Simulation summary

compound; case; functional; remark; result
bare Ru(0001) surface; tris(acetylacetonato)ruthenium adsorbed, cell footprint 1.57 nm², gas pressure set to 10 Pa; transition-state theory on rev-vdW-DF2//r2SCAN+rVV10; "this method missed its lab check on desorption; crowded by its periodic images; the adsorbed molecule has a nearly broken bond"; log10(equilibrium coverage) of the molecularly adsorbed species at 250 °C, as a fraction of sites and with reactions neglected 0.0
methylated amorphous SiO₂ as a model for SiOCH, with 2.8 Si–CH₃ nm⁻² and 1.4 OH nm⁻²; bis(cyclopentadienyl)nickel adsorbed, cell footprint 1.45 nm², gas pressure set to 10 Pa; transition-state theory on r2SCAN+rVV10; "not checked against measurements; one patch of a glass that a learned potential made; the slab may have a lower form"; log10(equilibrium coverage) of the molecularly adsorbed species at 250 °C, as a fraction of sites and with reactions neglected -7.2
amorphous HfO₂ with 6.7 OH/nm²; "tetrakis(dimethylamido)hafnium adsorbed on a full inhibitor layer of (3-aminopropyl)triethoxysilane (bound by APTES + H* → SiC7H18NO2* + C2H6O; 1.7 per nm²), cell footprint 1.19 nm², gas pressure set to 10 Pa"; transition-state theory on optB88-vdW//r2SCAN+rVV10; "not checked against measurements; one patch of a glass that a learned potential made; with estimated vibrations"; log10(equilibrium coverage) of the molecularly adsorbed species at 250 °C, as a fraction of sites and with reactions neglected -4.6
bare TiN(100) surface; "tris(methylcyclopentadienyl)yttrium adsorbed on a full inhibitor layer of butanethiol (bound by BuSH → C4H9S* + ½ H2; 5.6 per nm²), cell footprint 1.78 nm², gas pressure set to 10 Pa"; transition-state theory on optB88-vdW//r2SCAN+rVV10; "not checked against measurements; its electronic state is in doubt; the reference layer relaxed to a lower form; with estimated vibrations"; log10(equilibrium coverage) of the molecularly adsorbed species at 250 °C, as a fraction of sites and with reactions neglected -7.9
bare Cu(100) surface; "HfCl4 adsorbed on a full inhibitor layer of (dimethylamino)trimethylsilane (bound by SiMe3(NMe2) → SiC5H14N* + ½ H2; 2.0 per nm²), cell footprint 1.01 nm², gas pressure set to 10 Pa"; transition-state theory on rev-vdW-DF2//r2SCAN+rVV10; "not checked against measurements; it binds more strongly between the inhibitors; rates may be too high at low temperature; with estimated vibrations"; log10(equilibrium coverage) of the molecularly adsorbed species at 250 °C, as a fraction of sites and with reactions neglected -6.0
bare cubic TaN(100), distorted; "pentakis(dimethylamido)tantalum adsorbed on a full inhibitor layer of aniline (bound by aniline → C6H6N* + ½ H2; 3.9 per nm²), 1.54 nm² cell, gas at 10 Pa"; transition-state theory on optB88-vdW//r2SCAN+rVV10; "not checked against measurements; its electronic state is in doubt; the ideal slab's distortion is peculiar to this cell; with estimated vibrations"; log10(equilibrium coverage) of the molecularly adsorbed species at 250 °C, as a fraction of sites and with reactions neglected -7.8
bare W(110) surface; "isopropoxodimethylaluminium adsorbed on a full inhibitor layer of aniline (bound by aniline → C6H6N* + ½ H2; 2.7 per nm²), cell footprint 1.48 nm², gas pressure set to 10 Pa"; transition-state theory on rev-vdW-DF2//r2SCAN+rVV10; "not checked against measurements; with estimated vibrations"; log10(equilibrium coverage) of the molecularly adsorbed species at 250 °C, as a fraction of sites and with reactions neglected -5.3
amorphous WO3 with 4.1 OH per nm² (a model of tungsten's native oxide), carrying the product of O-H* + Ru(cymene)(chd) → O-Ru(chd)(cymene·H)*; H2 adsorbed, 1.46 nm² cell, gas at 10 Pa; transition-state theory on ωB97M-V//r2SCAN+rVV10; "not checked against measurements; one patch of a glass that a learned potential made"; log10(equilibrium coverage) of the molecularly adsorbed species at 250 °C, as a fraction of sites and with reactions neglected -7.0
wurtzite CoO(0001) with 5.7 bridging OH per nm² (a model of cobalt's native oxide); (1-ethyl-1,4-cyclohexadiene)(ethylbenzene)ruthenium adsorbed, 1.40 nm² cell, gas at 10 Pa; transition-state theory on HSE06-D3(BJ)//r2SCAN+rVV10; "not checked against measurements; crowded by its periodic images"; log10(equilibrium coverage) of the molecularly adsorbed species at 250 °C, as a fraction of sites and with reactions neglected -5.3
bare Pt(111) surface; "MoO2Cl2 adsorbed on a full inhibitor layer of butanal (bound by butanal → C4H7O* + ½ H2; 5.4 per nm²), less one molecule per cell,, cell footprint 1.67 nm², gas pressure set to 10 Pa"; transition-state theory on rev-vdW-DF2//r2SCAN+rVV10; "not checked against measurements; it binds more strongly between the inhibitors; rates may be too high at low temperature; the reference layer relaxed to a lower form; with estimated vibrations"; log10(equilibrium coverage) of the molecularly adsorbed species at 400 °C, as a fraction of sites and with reactions neglected -11.5
amorphous Si₃N₄ surface with 4.3 NH₂ nm⁻² and 4.3 NH nm⁻²; tris(methylcyclopentadienyl)yttrium adsorbed, cell footprint 1.16 nm², gas pressure set to 10 Pa; transition-state theory on r2SCAN+rVV10; "not checked against measurements; one patch of a glass that a learned potential made; the reference surface relaxed to a lower form; the slab has a lower form"; log10(equilibrium coverage) of the molecularly adsorbed species at 250 °C, as a fraction of sites and with reactions neglected -2.3
amorphous Al₂O₃ with 7.2 OH/nm²; "bis(acetylacetonato)dioxomolybdenum adsorbed on a full inhibitor layer of (dimethylamino)trimethylsilane (bound by SiMe3(NMe2) + H* → SiC3H9* + C2H7N; 2.7 per nm²), cell footprint 1.11 nm², gas pressure set to 10 Pa"; transition-state theory on optB88-vdW//r2SCAN+rVV10; "not checked against measurements; one patch of a glass that a learned potential made; the slab has a lower form; with estimated vibrations"; log10(equilibrium coverage) of the molecularly adsorbed species at 250 °C, as a fraction of sites and with reactions neglected -4.2
amorphous MoO₃ with an OH density of 4.1 nm⁻², as a model of native Mo oxide; "tetrakis(dimethylamido)hafnium adsorbed on a full inhibitor layer of bis(dimethylamino)dimethylsilane (bound by SiMe2(NMe2)2 + H* → SiC4H12N* + C2H7N; 2.0 per nm²), less one molecule per cell,, cell footprint 1.46 nm², gas pressure set to 10 Pa"; transition-state theory on HSE06-D3(BJ)//r2SCAN+rVV10; "not checked against measurements; its electronic state is in doubt; one patch of a glass that a learned potential made; with estimated vibrations"; log10(equilibrium coverage) of the molecularly adsorbed species at 250 °C, as a fraction of sites and with reactions neglected 0.0
bare Co(0001); bis(ethylbenzene)molybdenum adsorbed, 1.47 nm² cell, gas at 10 Pa; transition-state theory on r2SCAN+rVV10; "a structure isn't fully relaxed; the adsorbed molecule has a nearly broken bond"; log10(equilibrium coverage) of the molecularly adsorbed species at 250 °C, as a fraction of sites and with reactions neglected 0.0